Simulation summary

| Crystal | Method | Remark | Thermochemical threshold E_th(0 K) [eV] |
|---|---|---|---|
| electron-impact fragmentation of Ge(NH2)2 gas into the positive ion Ge(NH2)⁺ and the negative ion NH2⁻ | ωB97M-V//ωB97X-D3(BJ) | not checked against measurements | 9.68 |